First-principles data

Compound & Symmetry & Case & Method & Remark & Result \\
\hline
Ag$_{2}$SeSrTe & P3m1 & neutral vacant strontium site, calculated in a cell of 30 atoms & TPSSh & - & computed electronic gap between occupied and empty levels 0.000 eV \\
P$_{2}$Rb$_{2}$Se$_{6}$Zn & P$\bar{1}$ & antimony incorporated on the selenium sublattice (site 5 of 6), substituted fraction x = 1/24 & r²SCAN & - & computed electronic gap between occupied and empty levels 0.979 eV \\
Hg$_{2}$S$_{3}$TeZn$_{2}$ & Pm & gallium incorporated on the zinc sublattice (site 2 of 4), substituted fraction x = 1/8 & HSE & - & computed electronic gap between occupied and empty levels 0.000 eV \\
SnSSe & I212121 & As substituting for Se, 25% As & GGA-PBEsol & doubtful: it relaxed to a cell whose proportions differ from the given one's by over 8% & computed electronic gap between occupied and empty levels 0.119 eV \\
Ge$_{7}$Se$_{7}$SnTe & Pmm2 & neutral tin antisite on the germanium site (site 4 of 5), calculated in a cell of 32 atoms & HSE & doubtful: the step to a band edge, which was taken from another method's bands, may not hold here & computed electronic gap between occupied and empty levels 0.044 eV \\
ordered In$_{0.5}$Al$_{0.5}$Bi & I$\bar{4}$2d & tin incorporated on the indium sublattice, substituted fraction x = 1/8 & optB88-vdW & - & computed electronic gap between occupied and empty levels 0.000 eV \\
PbSSnTe & P$\bar{1}$ & arsenic incorporated on the tellurium sublattice (next to 4 Pb and 2 Sn), substituted fraction x = 1/8 & LDA & - & computed electronic gap between occupied and empty levels 0.000 eV \\
Mo5S7SeTe2 & - & I substituting for Te (site 2 of 2) in a sheet, 16.7% I & HSE & - & computed electronic gap between occupied and empty levels 0.844 eV; total magnetization of the cell 1 Bohr magnetons; largest atomic spin magnetic moment 0.634 Bohr magnetons \\
GeMgP$_{2}$ & I$\bar{4}$2d & tungsten incorporated on the magnesium sublattice, dopant: W, 12.5% & revPBE0 & - & computed electronic gap between occupied and empty levels 1.486 eV \\
CaLiSb & Pnma & cadmium incorporated on the lithium sublattice, substituted fraction x = 1/8 & HSE & - & computed electronic gap between occupied and empty levels 0.000 eV \\
Al$_{3}$Ga$_{5}$N$_{4}$P$_{4}$ & Pm & arsenic incorporated on the phosphorus sublattice (site 2 of 4), substituted fraction x = 1/8 & r²SCAN & - & computed electronic gap between occupied and empty levels 0.000 eV \\
Pb$_{7}$Se$_{8}$Sn & P$\bar{1}$ & neutral tin antisite on the selenium site (site 4 of 4), calculated in a cell of 32 atoms & OFR2 & - & computed electronic gap between occupied and empty levels 0.000 eV \\
cubic S$_{2}$Ti & - & selenium incorporated on the sulfur sublattice, dopant: Se, 12.5% & r²SCAN & - & computed electronic gap between occupied and empty levels 0.110 eV \\
Sn6GeSi9 & Cm & - & HSEsol & - & computed electronic gap between occupied and empty levels 0.133 eV \\
ordered Ta$_{0.25}$Nb$_{0.75}$N & Amm2 & - & r²SCAN+SOC & - & computed electronic gap between occupied and empty levels 0.000 eV \\
Cd$_{3}$PbS$_{3}$Se & Cm & neutral vacant lead site (next to 2 S and 2 Se), calculated in a cell of 32 atoms & HSE & - & computed electronic gap between occupied and empty levels 0.062 eV; largest atomic spin magnetic moment 0.000 Bohr magnetons \\